First-principles data

We ran DD-PBE0 on HSE06 geometries on the calcium-cadmium pair (Ca(Ga)–Cd(Ga)) in GaN (charge +1, spin 3/2, about C1 symmetry, nucleus: N with 2 Ga at 1.91 Å, 1 Cd at 2.16 Å and 1 Ca at 2.25 Å, 3.83 Å from the atom with the most spin) (remark: a state with opposed spins is lower; the ground state is unsure) and found that its ¹⁴N Fermi contact hyperfine constant is 6.22 MHz, its ¹⁴N anisotropic hyperfine constant b (A∥ = a + 2b) is 9.96 MHz, its CQ(¹⁴N) is 3.93 MHz and its atomic spin population (Voronoi partitioning) is 0.666 electrons.
When the lithium-titanium pair (Li(Al)–Ti(Al)) in AlN (charge -2, spin 1/2, about Cs symmetry, nucleus: N with 3 Al at 1.86 to 1.87 Å and 1 Ti at 2.16 Å, 2.16 Å from the atom with the most spin) is calculated with hybrid DFT (HSE06), the ¹⁴N Fermi contact hyperfine constant is -3.04 MHz, the ¹⁴N anisotropic hyperfine constant b (A∥ = a + 2b) is 1.03 MHz, the CQ(¹⁴N) is 0.19 MHz, the electric field gradient asymmetry parameter is 0.39, the atomic spin population (Voronoi partitioning) is 0.026 electrons and the s-orbital spin population in the atom's PAW sphere is -0.001 electrons.
We ran DD-PBE0 on HSE06 geometries on the boron-nitrogen pair (B(N)–N(B)) in h-BN (at the measured lattice, charge +1, spin 1/2, about Cs symmetry, nucleus: N with 1 N at 1.34 Å and 2 B at 1.38 to 1.55 Å, part of the defect, 1.34 Å from the atom with the most spin) and found that its ¹⁴N Fermi contact hyperfine constant is 11.4 MHz, its ¹⁴N anisotropic hyperfine constant b (A∥ = a + 2b) is 18.0 MHz, its CQ(¹⁴N) is -3.75 MHz and its atomic spin population (Voronoi partitioning) is 0.319 electrons.
When a substitutional cadmium impurity at the silicon site (Cd(Si)) in beta-Si3N4 (charge -1, spin 1/2, about Cs symmetry, nucleus: N with 3 Si at 1.74 to 1.77 Å, 2.87 Å from the atom with the most spin, mean of 2 alike) is calculated with hybrid DFT (HSE06), the ¹⁴N Fermi contact hyperfine constant is 4.43 MHz, the ¹⁴N anisotropic hyperfine constant b (A∥ = a + 2b) is 3.75 MHz, the CQ(¹⁴N) is -1.70 MHz, the electric field gradient asymmetry parameter is 0.06, the atomic spin population (Voronoi partitioning) is 0.063 electrons and the s-orbital spin population in the atom's PAW sphere is 0.002 electrons.
When Ti on Hf's site next to interstitial N in monoclinic HfO2 [P21/c] (charge 0, spin 1/2, about C1 symmetry, nucleus: N with 1 O at 1.32 Å, 1 Ti at 2.04 Å and 2 Hf at 2.24 to 2.45 Å, part of the defect and with the most spin) is calculated with r2SCAN on HSE06 geometries (remark: this charge is never the stable one; in a test radical the isotropic part was over 25% off the all-electron value), the ¹⁴N Fermi contact hyperfine constant is 31.4 MHz and the ¹⁴N anisotropic hyperfine constant b (A∥ = a + 2b) is 28.7 MHz.
We ran PBEsol on HSE06 geometries on La on Zr's site next to N on O's site in monoclinic ZrO2 [P21/c] (charge +3, spin 1/2, on the O site with 3 Zr at a mean 2.09 Å, about C1 symmetry, nucleus: N with 2 O at 1.34 to 1.36 Å, 2 Zr at 2.54 to 2.58 Å and 1 La at 3.00 Å, part of the defect and with the most spin) and found that its ¹⁴N Fermi contact hyperfine constant is 24.5 MHz, its ¹⁴N anisotropic hyperfine constant b (A∥ = a + 2b) is 35.7 MHz, its CQ(¹⁴N) is 4.75 MHz and its atomic spin population (Voronoi partitioning) is 0.589 electrons.
When the lanthanum-nitrogen pair (La(Hf)–N(O)) in HfZrO4 [Pc, monoclinic] (polar orthorhombic phase, Hf and Zr in alternate (001) planes, charge +1, spin 1/2, on the O site with 2 Hf and 2 Zr at a mean 2.19 Å, about C1 symmetry, nucleus: N with 1 O at 1.36 Å, 1 Hf at 2.15 Å, 1 Zr at 2.15 Å and 1 La at 2.64 Å, part of the defect and with the most spin) is calculated with hybrid DFT (HSE06) (remark: this charge is never the stable one), the ¹⁴N Fermi contact hyperfine constant is 24.2 MHz, the ¹⁴N anisotropic hyperfine constant b (A∥ = a + 2b) is 35.4 MHz, the CQ(¹⁴N) is -6.23 MHz, the electric field gradient asymmetry parameter is 0.69, the atomic spin population (Voronoi partitioning) is 0.667 electrons and the s-orbital spin population in the atom's PAW sphere is 0.017 electrons.